{"compound": "trigonal intermetallic Mg₃PtAg₂", "space_group": "P3̄m1", "system": "compare: mixture", "method": "PBEsol against the same mixture relaxed again", "PBEsol energy relative to the mixture of competing phases [meV/atom]": 4}